Computed values

crystal & space group & system & method & electronic density of states near the Fermi level (within about 0.4 eV) [states/eV per atom] \\
\hline
Zr$_8$Ge$_2$C$_3$N$_3$ & No. 164 & neutral V$_{Zr}$ (next to 6 N), periodic cell with 48 atoms & r2SCAN+SOC & 0.279 \\